| Compound | System | Method | Fe off-site displacement Δr [Å] |
|---|---|---|---|
| GaSb (gallium antimonide) | Fe atom occupying a Ga lattice site, -1 charge state with 4 unpaired e⁻ | r2SCAN | 0.01 |